Computed values

Formula, Case, Method, Remark, "Log10 of the reaction probability per collision from the gas (300 °C, if the layer doesn't block it)"
decomposition of adsorbed HCOOH to adsorbed HCO and adsorbed OH on Mo(110) with 5.3 preadsorbed I atoms per nm², lateral cell area: 1.12 nm², harmonic transition-state theory on RPBE//rev-vdW-DF2, "the layer rearranges into a higher form than its reference, and a lower one may exist; any barrier to entering the layer is left out", -11.5
reaction Rh(EtCp)(cod)* → Rh(cyclo[CH2CH2CHCHCH2CHCHCH])(EtCp)* + H* on Rh(211) precovered with 1.1 (EtCp) per nm², "1.78 nm² cell, cod: 1,5-cyclooctadiene", harmonic transition-state theory on rev-vdW-DF2, "this method missed its lab check on clean surfaces' barriers; may be too fast, as any rise to the separated fragments isn't counted", 0.0
reaction Ru(CH2CHCHCH2)(PhEt)* → Ru(cyclo[C(CH2CH2)CHCHCHCHCH])(CH2CHCHCH2)* + H* on Ru(10-15) precovered with 1.2 PhEt per nm², "1.69 nm² cell, PhEt: ethylbenzene", harmonic transition-state theory on RPBE//rev-vdW-DF2, "the barrier may be too high, as the path starts above the reactants' lowest state; may be too fast, as any rise to the separated fragments isn't counted", -5.2